Computed values

With a learned potential, on a structure that the potential relaxed and DFT didn't, we obtain for W₄Ta₅S₂ (space group I4/mmm) a volume by a learned potential, on a structure that it relaxed and DFT didn't of 16.35 Å³ per atom, a formation energy by a learned potential, on a structure that it relaxed and DFT didn't of -0.396 eV per atom and an energy above rivals by a learned potential, on a structure that it relaxed and DFT didn't of 67 meV per atom.
Calculations on AgTa4Se8 (space group P-3m1) with a learned potential, on a structure that the potential relaxed and DFT didn't yield a volume by a learned potential, on a structure that it relaxed and DFT didn't of 21.95 Å³ per atom, a formation energy by a learned potential, on a structure that it relaxed and DFT didn't of -0.862 eV per atom and an energy above rivals by a learned potential, on a structure that it relaxed and DFT didn't of 17 meV per atom.
With a learned potential, on a structure that the potential relaxed and DFT didn't, we obtain for BiTa₅Hf₂Rb (space group P4/nmm) a volume by a learned potential, on a structure that it relaxed and DFT didn't of 26.52 Å³ per atom, a formation energy by a learned potential, on a structure that it relaxed and DFT didn't of -0.071 eV per atom and an energy above rivals by a learned potential, on a structure that it relaxed and DFT didn't of 49 meV per atom.
Calculations on ZnIr₂Mg₂ (space group Immm) with a learned potential, on a structure that the potential relaxed and DFT didn't yield a volume by a learned potential, on a structure that it relaxed and DFT didn't of 16.76 Å³ per atom, a formation energy by a learned potential, on a structure that it relaxed and DFT didn't of -0.237 eV per atom and an energy above rivals by a learned potential, on a structure that it relaxed and DFT didn't of 79 meV per atom.
With a learned potential, on a structure that the potential relaxed and DFT didn't, we obtain for Zn₈Pd₂₄RhSc₆Ba₆ (space group Pm3̄m) a volume by a learned potential, on a structure that it relaxed and DFT didn't of 18.94 Å³ per atom, a formation energy by a learned potential, on a structure that it relaxed and DFT didn't of -0.680 eV per atom and an energy above rivals by a learned potential, on a structure that it relaxed and DFT didn't of 113 meV per atom.
With a learned potential, on a structure that the potential relaxed and DFT didn't, we obtain for TaTi₃N₄ (space group P4/mmm) a volume by a learned potential, on a structure that it relaxed and DFT didn't of 9.71 Å³ per atom, a formation energy by a learned potential, on a structure that it relaxed and DFT didn't of -1.605 eV per atom and an energy above rivals by a learned potential, on a structure that it relaxed and DFT didn't of 61 meV per atom.
Calculations on Os₅Hf₄Si (space group P4/mmm) with a learned potential, on a structure that the potential relaxed and DFT didn't yield a volume by a learned potential, on a structure that it relaxed and DFT didn't of 16.16 Å³ per atom, a formation energy by a learned potential, on a structure that it relaxed and DFT didn't of -0.588 eV per atom and an energy above rivals by a learned potential, on a structure that it relaxed and DFT didn't of 105 meV per atom.
With a learned potential, on a structure that the potential relaxed and DFT didn't, we obtain for SmCaGe₃ (space group Pmmn) a volume by a learned potential, on a structure that it relaxed and DFT didn't of 22.80 Å³ per atom, a formation energy by a learned potential, on a structure that it relaxed and DFT didn't of -0.623 eV per atom and an energy above rivals by a learned potential, on a structure that it relaxed and DFT didn't of 64 meV per atom.
Calculations on Ti₄HgO₃ (space group P3̄m1) with a learned potential, on a structure that the potential relaxed and DFT didn't yield a volume by a learned potential, on a structure that it relaxed and DFT didn't of 11.68 Å³ per atom, a formation energy by a learned potential, on a structure that it relaxed and DFT didn't of -2.009 eV per atom and an energy above rivals by a learned potential, on a structure that it relaxed and DFT didn't of 109 meV per atom.
Calculations on FeVB₆ (space group Pmmn) with a learned potential, on a structure that the potential relaxed and DFT didn't yield a volume by a learned potential, on a structure that it relaxed and DFT didn't of 7.47 Å³ per atom, a formation energy by a learned potential, on a structure that it relaxed and DFT didn't of -0.278 eV per atom and an energy above rivals by a learned potential, on a structure that it relaxed and DFT didn't of 68 meV per atom.
Calculations on Hf₆Si₂B₉ (space group P6̄2m) with a learned potential, on a structure that the potential relaxed and DFT didn't yield a volume by a learned potential, on a structure that it relaxed and DFT didn't of 11.28 Å³ per atom, a formation energy by a learned potential, on a structure that it relaxed and DFT didn't of -0.909 eV per atom and an energy above rivals by a learned potential, on a structure that it relaxed and DFT didn't of 97 meV per atom.
Calculations on W₃Sr₄O₁₃ (space group P1̄) with a learned potential, on a structure that the potential relaxed and DFT didn't yield a volume by a learned potential, on a structure that it relaxed and DFT didn't of 15.24 Å³ per atom, a formation energy by a learned potential, on a structure that it relaxed and DFT didn't of -2.856 eV per atom and an energy above rivals by a learned potential, on a structure that it relaxed and DFT didn't of 55 meV per atom.
With a learned potential, on a structure that the potential relaxed and DFT didn't, we obtain for NbSrN₂ (space group R3̄m) a volume by a learned potential, on a structure that it relaxed and DFT didn't of 13.09 Å³ per atom, a formation energy by a learned potential, on a structure that it relaxed and DFT didn't of -1.060 eV per atom and an energy above rivals by a learned potential, on a structure that it relaxed and DFT didn't of 127 meV per atom.
Calculations on ScBa₂₆PO₂₆ (space group Fm3̄m) with a learned potential, on a structure that the potential relaxed and DFT didn't yield a volume by a learned potential, on a structure that it relaxed and DFT didn't of 20.72 Å³ per atom, a formation energy by a learned potential, on a structure that it relaxed and DFT didn't of -2.798 eV per atom and an energy above rivals by a learned potential, on a structure that it relaxed and DFT didn't of 55 meV per atom.
Calculations on BeNiTa (space group Imma) with a learned potential, on a structure that the potential relaxed and DFT didn't yield a volume by a learned potential, on a structure that it relaxed and DFT didn't of 11.97 Å³ per atom, a formation energy by a learned potential, on a structure that it relaxed and DFT didn't of -0.252 eV per atom and an energy above rivals by a learned potential, on a structure that it relaxed and DFT didn't of 91 meV per atom.
Calculations on YB3S6 (space group P-31c) with a learned potential, on a structure that the potential relaxed and DFT didn't yield a volume by a learned potential, on a structure that it relaxed and DFT didn't of 25.53 Å³ per atom, a formation energy by a learned potential, on a structure that it relaxed and DFT didn't of -0.894 eV per atom and an energy above rivals by a learned potential, on a structure that it relaxed and DFT didn't of 100 meV per atom.